DFT results

OsSi [Pm-3m, cubic], vacancy-oxygen pair (V_Si–O_i)
functional: RPBE
remark: not checked against measurements
formation energy relative to that of O on Si's site: -0.07 eV
formation energy relative to that of O's most stable site (extreme Os-rich limit, where a native defect costs no energy): 0.00 eV
formation energy relative to that of O's most stable site (extreme Si-rich limit, where a native defect costs no energy): 3.57 eV
formation energy relative to that of O's most stable site (chemical potentials midway between their two extremes): 1.69 eV